Simulation summary

## Ge (Fd-3m) with Te on 0.781% of the Ge sites (3.4×10²⁰ cm⁻³), periodic array of neutral dopants, at the undoped r2SCAN lattice, site symmetry -43m
r2SCAN results
remark: not checked against measurements
average Te nearest-neighbor distance: 2.725 Å
magnitude of the Te off-centring from the lattice site: 0.00 Å
average bond length of the replaced host atom before doping: 2.458 Å

## Si3Ge (space group P-4m2) in which Te replaces 2.08% of the Ge atoms (2.5×10²⁰ cm⁻³), atomically ordered alloy, regular array of charge-neutral dopants, local symmetry -42m, undoped lattice constants from r2SCAN
r2SCAN results
remark: not checked against measurements
average Te nearest-neighbor distance: 2.666 Å
magnitude of the Te off-centring from the lattice site: 0.00 Å
average bond length of the replaced host atom before doping: 2.396 Å